DFT results

Within DD-RSH-CAM, strontium substituting for silicon in 3C-SiC is found to have a nearest-neighbour Sr–C distance, charge state +2 of 2.33 angstrom, a displacement of Sr from the lattice site in charge state +2 of 0.04 angstrom, a nearest-neighbour Sr–C distance, charge state +1 of 2.32 angstrom, a displacement of Sr from the lattice site in charge state +1 of 0.18 angstrom, a nearest-neighbour Sr–C distance, charge state 0 of 2.30 angstrom and a displacement of Sr from the lattice site in charge state 0 of 0.22 angstrom.